## trigonal YYbAl2O6 [P-3m1], +1.2% shear strain between [1-100] and [0001]
PBE0 results
remark: 4f levels left out
calculated E_gap: 6.2 eV

## MnVAsP [P3m1], at 1.5 GPa
optB86b-vdW results
calculated E_gap: 0.0 eV